CuI2Cl4 [Iba2] by r2SCAN+rVV10 → largest atom-resolved magnetic moment 0.52 μ_B, spontaneous magnetization 0.06 T, energetic preference for ferromagnetism over the lowest-lying alternative ordering 1 meV per magnetic atom
Rb2CrF6 [P-3m1] by r2SCAN+U (remark: the magnetic order is undecided) → largest atom-resolved magnetic moment 1.63 μ_B, spontaneous magnetization 0.17 T, energetic preference for ferromagnetism over the lowest-lying alternative ordering 0.0 meV per magnetic atom
VO (vanadium monoxide) [P6_3/mmc] by r2SCAN meta-GGA → largest atom-resolved magnetic moment 1.72 μ_B, spontaneous magnetization 0.00 T, energetic preference for ferromagnetism over the lowest-lying alternative ordering -283 meV per magnetic atom
K2PbMnS4 [I222] by r2SCAN meta-GGA → largest atom-resolved magnetic moment 3.25 μ_B, spontaneous magnetization 0.17 T, energetic preference for ferromagnetism over the lowest-lying alternative ordering 2 meV per magnetic atom
EuMn2P2 [P-3m1] by r2SCAN meta-GGA (remark: the magnetic order is undecided) → largest atom-resolved magnetic moment 6.69 μ_B, spontaneous magnetization 0.00 T, abs(P(E_F)) 0.0 %, energetic preference for ferromagnetism over the lowest-lying alternative ordering -236 meV per magnetic atom
Mn2CrCl6 [Pnnm] by r2SCAN+U+rVV10 → largest atom-resolved magnetic moment 4.44 μ_B, spontaneous magnetization 0.00 T, energetic preference for ferromagnetism over the lowest-lying alternative ordering -27 meV per magnetic atom
Mn5O2(BO3)2 [C2] by r2SCAN+U → largest atom-resolved magnetic moment 4.10 μ_B, spontaneous magnetization 0.00 T, energetic preference for ferromagnetism over the lowest-lying alternative ordering -74 meV per magnetic atom
Hf9Pd10 [P4/mmm] by r2SCAN meta-GGA → largest atom-resolved magnetic moment 1.10 μ_B, spontaneous magnetization 0.13 T, abs(P(E_F)) 27 %, energetic preference for ferromagnetism over the lowest-lying alternative ordering 6 meV per magnetic atom